Simulation summary

pre-reaction complex of the gas-phase protolysis Nb(NH2)Cl4 + NH3 → Nb(NH2)2Cl3 + HCl, in the singlet electronic state; ωB97X-D3(BJ); H-Cl distance (bond that the reaction forms): 2.71 Å; H-Cl Mayer bond order (bond that the reaction forms): 0.00
the transition state of the gas-phase protolysis WCl6 + CH3C(O)OH → W(CH3C(O)O)Cl5 + HCl, singlet path; ωB97X-D3(BJ); H-Cl distance (forming bond): 1.39 Å; H-Cl Mayer bond order (forming bond): 0.74